DFT results

r²SCAN gives W impurity at the hcp Ru (11-23)[1-100] symmetric tilt GB (solute concentration per unit boundary area: 1.21 nm⁻²) (remark: this method missed its lab check) an E_seg at the most stable site (reference: most stable site in bulk Ru, negative = bound) of -0.30 eV.